At the vdW-DF-C09 level, ordered GaTe0.5Se0.5 in P-3m1 (P-3m1 configuration, 15% heteroatomic pairs) (remark: doubtful: it includes the strain energy of another functional's geometry) shows an enthalpy of formation of -0.42 eV/atom.

At the optB88-vdW level, Si7Ge4Sn3 in Cm shows an enthalpy of formation of 0.10 eV/atom.

According to PBE+D3(BJ), VNbW2S8 in Pmm2 has an enthalpy of formation of -1.00 eV/atom.

According to vdW-DF-cx, ordered Hf0.5Zr0.5O2 in P21/c (remark: doubtful: it includes the strain energy of another functional's geometry) has an enthalpy of formation of -3.63 eV/atom.

At the DFT (r2SCAN) level, TiSnSr2O6 in P4/mmm shows an enthalpy of formation of -2.98 eV/atom.

According to DFT (PBE), In2PAs in Cm (remark: doubtful: it includes the strain energy of another functional's geometry) has an enthalpy of formation of -0.24 eV/atom.

According to DFT (r2SCAN), BiHfBaNaO6 in F-43m has an enthalpy of formation of -2.42 eV/atom.

According to DFT (PBE), NbTa2Hf3C6 in C2/m has an enthalpy of formation of -0.86 eV/atom.

At the SCAN level, TaW4 in R-3m shows an enthalpy of formation of -0.08 eV/atom.

At the PBE+D3(BJ) level, I-gold(I) bromide in I41/amd shows an enthalpy of formation of -0.15 eV/atom. In the lab, AuBr (phase not stated) shows a formation enthalpy of -14 kJ/mol (298 K).

At the optB86b-vdW level, CdAs in Pbca (remark: doubtful: it includes the strain energy of another functional's geometry) shows an enthalpy of formation of -0.04 eV/atom.

At the DFT (PBE) level, D019 SnTi3 in P63/mmc (remark: doubtful: it includes the strain energy of another functional's geometry) shows an enthalpy of formation of -0.29 eV/atom.